When LaGd2CuO6 in P-1 is calculated with HSE06, on the structure from r2SCAN+U, of the electrons alone, at long wavelengths, the RI is 2.180 and the birefringence is 0.388.